DFT results

1. Co2 Ir1 (space group Cm, No. 8), lithium dissolved at low concentration: DFT-r2SCAN solution energy of Li relative to its pure element 0.08 eV, enthalpy of dissolution per Li atom at saturation 0.87 eV, Li impurity relaxation volume Ω_rel 1.1 Å³
2. C1 N3 Ti4 (space group Pm-3m, No. 221), lithium dissolved at low concentration: DFT-r2SCAN solution energy of Li relative to its pure element -0.76 eV, enthalpy of dissolution per Li atom at saturation -0.12 eV, Li impurity relaxation volume Ω_rel -1.4 Å³
3. Co6GeB2 (space group Immm), dilute Li solute: DFT-r2SCAN solution energy of Li relative to its pure element -0.03 eV, enthalpy of dissolution per Li atom at saturation 0.45 eV, Li impurity relaxation volume Ω_rel -0.1 Å³
4. In1 N1 Zr3 (space group Cmcm, No. 63), lithium dissolved at low concentration: DFT (LDA) solution energy of Li relative to its pure element 0.77 eV, enthalpy of dissolution per Li atom at saturation 0.85 eV, Li impurity relaxation volume Ω_rel -3.8 Å³
5. Nb3C (space group Pmmn), dilute Li solute: DFT-r2SCAN solution energy of Li relative to its pure element 2.02 eV, enthalpy of dissolution per Li atom at saturation 2.02 eV, Li impurity relaxation volume Ω_rel -3.0 Å³